{"formula": "WMoO₆", "sg": "P2₁/c, monoclinic", "xc": "r²SCAN", "n-type DOS effective mass [m0]": 1.0, "effective density of states in the conduction band at 300 K [cm⁻³]": 2.5e+19, "energy of the next conduction band above the lowest one [eV]": 0.00, "mh* [m0]": 4.0, "mdh* [m0]": 8.8, "NV (300 K) [cm⁻³]": 6.5e+20}